When anatase-type TaNO (-1.5% biaxial strain in the (001) plane) is calculated with PBEsol, the theoretical bandgap is 1.6 eV. Experiment gives unstrained TaNO (P21/c) a band gap of 2.29 eV.

We ran PET-MAD-S 1.6+D3(BJ) (machine-learned potential) on rhombohedral La3Se2SF3 in R32 and found that its lowest zone-center optical phonon frequency (negative if imaginary) is 91.96 cm⁻¹.

We ran PBEsol on hexagonal ScS in P63/mmc (remark: without LO-TO splitting) and found that its highest Γ-point phonon frequency is 314 cm⁻¹.

We ran r2SCAN on tetragonal RbCs2NbO4 in I-42m and found that its CBM effective mass is 0.53 m_0.

When tetragonal Na4OBrI in I4mm is calculated with PBEsol, the Hill-averaged shear modulus GH is 12.85 GPa, the Hill Young's modulus EH is 32.75 GPa, the single-crystal elastic constant C11 is 49.49 GPa, the single-crystal elastic constant C12 is 13.31 GPa and the single-crystal elastic constant C13 is 12.94 GPa.

We ran r2SCAN on cubic Ba4O3 in P-43m (+3.6% biaxial strain in the (111) plane, other dimensions held) and found that its lowest zone-center optical phonon frequency (negative if imaginary) is 77.66 cm⁻¹.

When tetragonal SmAs2O4Br in P4/mmm is calculated with MACE-MPA-0 (machine-learned potential) (remark: without LO-TO splitting), the highest Γ-point phonon frequency is 481 cm⁻¹.

We ran MS1 on trigonal InAl2AsBi2 in P3m1 (on the lattice of InAl2AsSb2) and found that its electronic density of states near the Fermi level (within about 0.2 eV) is 0.047 states/eV per atom.